Simulation summary

Formula, Symmetry, Method, Result
hexagonal Ca3PtIn3Ge2, No. 189, r2SCAN, average volume per atom 22.9 Å^3/atom
BaRhZn2, Cmcm, r2SCAN, average volume per atom 22.8 Å^3/atom
MgTi4(PO4)6, R-3, r2SCAN, Pugh's ductility index (B/G) 1.85; longitudinal sound velocity vL 8.06 km/s; S-wave velocity VS 4.52 km/s; average acoustic velocity 5.03 km/s; Debye temperature 645 K; minimum lattice thermal conductivity 1.8 W/m·K
orthorhombic CaCl2, No. 58, r2SCAN+rVV10, Ca-site Vzz -0.70 ×10²¹ V/m²; electric field gradient asymmetry η at the calcium nucleus 0.90; Ca quadrupolar coupling magnitude 0.690 MHz; highest zero-field quadrupole resonance frequency of the Ca nuclei 0.135 MHz; Cl-site Vzz -4.50 ×10²¹ V/m²; electric field gradient asymmetry η at the chlorine nucleus 0.41